| Formula | System | Method | Remark | Bond length d(F-Mo) [Å] | Fluorine–silicon bond distance to the surface [Å] | Vertical distance above the highest heavy atom of the adsorbate-free surface [Å] |
|---|---|---|---|---|---|---|
| Si₀.₅Ge₀.₅(100) with Si–OH and Ge–H on every dimer, alternating sides along the dimer row | F atom (in F6Mo; bonded to Mo, and to Si of the surface) of reacted MoF6 (split into F5Mo (on Ge) and F (on Si)), adsorption density 0.82 nm⁻² | r2SCAN+rVV10 | one random arrangement of the alloy; other products may be lower | 2.39 | 1.66 | -0.8 |